Simulation summary

Calculations on surface-bound SiH2SiH2 on (210)-oriented HfSi (silicon termination, axial lengths b < c < a) with rev-vdW-DF2 yield a minimum Si-Si bond length between adsorbate and surface of 2.37 Å, a d(Si_ads–Hf_surf), shortest of 2.70 Å, a d(H_ads–Hf_surf), shortest of 2.11 Å, a d_max(Si-H) within the adsorbate of 1.60 Å and a d_Si–Si of the adsorbed species of 2.56 Å.

With PBEsol, we obtain for arsenic incorporated on the oxygen sublattice (As_O) in β-Ga2O3 (C2/m, #12) (3-fold O site with 2 tetrahedral Ga neighbors, q = -1, As off-center after relaxation) a d(As–Ga) for the 2 closest Ga neighboring As or its starting site of 2.25 Å, an As–Ga stretching force constant for the 2 nearest Ga atoms among the neighbors of As and of its initial site of 12.9 eV/Å², a d(As–Ga) for the 3rd closest Ga neighboring As or its starting site of 2.25 Å and an As–Ga bond-stretching force constant (3rd closest Ga atom among the neighbours of As and of its original site) of 13.7 eV/Å².

With r²SCAN on r²SCAN+rVV10 geometries, we obtain for a surface Ti atom (bonded to 6 N; 2.2 Å below the surface's top heavy atom; one of 13 alike) of clean TiN(100) a ground-state Bader charge of Ti of 1.75 e and an atoms-in-molecules (AIM) charge on Ti with the core vacancy present and its charge counted of 1.37 e.

Calculations on magnesium in an interstitial position (Mg_i) in 3C-SiC (F-43m, #216) (defects of charge +2 at 1 × 10²⁰ cm⁻³, no scattering by free electrons or holes) with HSE06 (partly with r²SCAN force constants) + T-matrix and Boltzmann transport (remark: the same calculation in r2SCAN missed its lab check on dopants that give free carriers; the defect's scattering is probably a little low) yield a mean phonon-defect scattering rate τ⁻¹ at 2 THz from the force-constant perturbation VK alone of 0.089 ns⁻¹, a mean phonon-defect scattering rate τ⁻¹ at 3 THz from the force-constant perturbation VK alone of 0.52 ns⁻¹, a mean phonon-defect scattering rate τ⁻¹ at 4 THz from the force-constant perturbation VK alone of 1.9 ns⁻¹, a mean phonon-defect scattering rate τ⁻¹ at 6 THz from the force-constant perturbation VK alone of 12 ns⁻¹, a mean phonon-defect scattering rate τ⁻¹ at 8 THz from the force-constant perturbation VK alone of 67 ns⁻¹ and a mean phonon-defect scattering rate τ⁻¹ at 12 THz from the force-constant perturbation VK alone of 190 ns⁻¹.

With HSE06, we obtain for Pca2_1 Hf0.5Zr0.5O2:(Gd,Ce) with 12.5% Gd and 6.25% Ce on the cation sublattice and 3.12% charge-compensating V_O on the O sublattice (relaxed lattice parameters and positions (zero stress), one Hf13Zr13Gd4Ce2O62 SQS, no configurational averaging) (remark: the polar phase is strongly distorted; a more distorted form of the stress-free polar phase is lower; linear only in small fields) a mean static dielectric constant at fixed strain of 32.4, a κ along the long axis a (static, fixed strain) of 23.3, an εb at fixed strain (static) of 30.1 and a static dielectric constant along the polar c axis at fixed strain of 43.6.

With PBEsol, we obtain for a pseudomorphic Mo overlayer on Mg(0001) (remark: the same calculation in r2SCAN+rVV10 missed its lab check on wetting) an incremental formation energy per atom of layer 1 vs. unstrained bulk metal (negative values indicate wetting) of 2.79 eV, a layer-resolved formation energy per atom, ML 2, relative to unstrained bulk metal of -0.78 eV, a layer-resolved formation energy per atom, ML 3, relative to unstrained bulk metal of 1.06 eV, an excess surface energy of the monolayer-covered substrate over the bare substrate, bulk-metal reference of 5.12 J m⁻², an adsorption energy per atom of the first monolayer, free-atom reference (positive = exothermic) of 4.33 eV and an energy per atom for the first ML to go subsurface, under the outermost substrate layer of -1.05 eV.

With scalar-relativistic MP2, we obtain for a two-atom system of uncharged B and In in free space (different orbitals for different spins, lowest state found) (remark: unlike r2SCAN's) a number of spin-up minus spin-down electrons with the atoms 0.35 Å apart of 0.00.

With r2SCAN, we obtain for Pt on Ni's site in NiSi (Pnma) a q_Bader(Pt) of -1.71 e, a magnetic moment on the Pt atom of 0.0 μ_B, a relaxation volume of 7.1 Å³, a shortest platinum-silicon distance of 2.36 Å and a shortest platinum-nickel distance of 2.66 Å.